Simulation summary

## Zr3TiNb2N6 (P1, triclinic), neutral interstitial O atom, 24-atom cell
r²SCAN results
largest displacement of a host atom: 0.327 Å

## Li2MnF5 (C2/c, monoclinic), neutral F vacancy (next to 2 Li and 2 Mn), 32-atom cell
r²SCAN results
remark: doubtful
M_tot per cell: 0.416 μ_B
maximum atom-resolved spin moment: 3.991 μ_B

## B2 RhGa (Pm-3m), (110) surface, 6.4 Å film
WC results
E_vac − EF: 4.70 eV

## LiYPo2 (R-3m, rhombohedral)
PET-MAD-S 1.6 (machine-learned potential) results
stiffness matrix element C44: 10.01 GPa
Poisson's ratio νH in the Hill approximation: 0.284
speed of sound (longitudinal, polycrystalline): 2.807 km s⁻¹
vt (polycrystal): 1.540 km s⁻¹
Debye temperature ΘD from the average sound velocity: 163.4 K

## TaNbAs2 (Pc, monoclinic)
optPBE-vdW results
volume: 17.9 A^3/atom

## URu2Si2 (I4/mmm), (100) surface, 6.2 Å film
LDA results
remark: not the ground state; doubtful: it includes the strain energy of another functional's geometry
E_surf: 2.64 J/m^2

## Ta3Se4 (P63/m)
PET-OMat-S (machine-learned potential) results
volume: 22.0 A^3/atom

## Ba2CuZn (R3m), (11-20) surface, 4.5 Å film
HSE06 results
theoretical bandgap energy: 0.00 eV

## La2Ir4CuGa3 (P-4m2, tetragonal), neutral Ga vacancy (4-fold site), 30-atom cell, from the pure elements
HSE06 results
remark: doubtful: it includes the strain energy of another functional's geometry
defect formation enthalpy ΔHf: 3.00 eV

## Ag7AuGa2Sb (Cm, monoclinic)
LDA results
DOS within ~0.4 eV of EF: 0.299 states/eV per atom

## GdCoSi3 (I4mm, tetragonal)
GGA-PBEsol results
DOS within ~0.2 eV of EF: 0.336 states/eV per atom
spin polarization around the Fermi energy: -11.20 %
maximum atom-resolved spin moment: 6.913 μ_B

## WPO5 (C2/c), Sb substituting for P, 1 in 4
r2SCAN+SOC results
substitutional energy: 3.23 eV

## Hf2ZrTiN2 (Amm2), (010) surface, 7.5 Å film
LDA results
E_vac − EF: 3.79 eV

## Mg2Ga (P31c), Ge substituting for Ga (9-fold site), 1 in 18
PET-OMat-S (machine-learned potential) results
remark: doubtful
substitutional energy: -0.01 eV

## CoAl3 (P-3m1, trigonal), (11-20)-oriented surface, 8.4 Å film
BLYP results
total magnetic moment per atom: 0.15 μB per atom

## Ti4ZnN2 (Cmcm, orthorhombic), neutral interstitial C atom, 42-atom cell, from the pure elements
HSE06 results
remark: doubtful: it includes the strain energy of another functional's geometry
defect formation enthalpy ΔHf: 1.19 eV

## aluminum monoxycarbide (P-4m2, tetragonal)
HSE06 results
theoretical widest band gap in the vicinity of the Fermi level: 1.942 eV
theoretical HOMO-LUMO gap: 1.942 eV

## Nb6Mo5Cu (Immm), (001) surface, 20.2 Å film
HSE06 results
remark: doubtful: it includes the strain energy of another functional's geometry
E_surf: 2.98 J/m^2

## B20 nickel monosilicide, Ni-site Pb, 6.25% Pb
GGA-PBEsol results
DOS within ~0.4 eV of EF: 0.342 states/eV per atom

## Ca3Ga2Ge4 (C2/m, monoclinic)
r²SCAN results
theoretical bandgap energy: 0.00 eV

## LiCNS (Pnma, orthorhombic), neutral C-on-S antisite, 32-atom cell
SCAN results
theoretical widest band gap in the vicinity of the Fermi level: 1.944 eV
theoretical HOMO-LUMO gap: 1.661 eV

## Mg7InSn2 (I4/mmm), (100) surface, 9.6 Å film
GGA-PBEsol results
E_vac − EF: 3.66 eV

## Be2Nb3 (P4/mbm, tetragonal), Nb-site Mn (12-fold site), 1 in 18
GGA-PBEsol results
DOS within ~0.4 eV of EF: 0.836 states/eV per atom

## MgZn4O5 (Immm, orthorhombic), (010)-oriented surface, 6.4 Å film
BLYP results
remark: doubtful: it includes the strain energy of another functional's geometry
E_surf: 0.31 J/m^2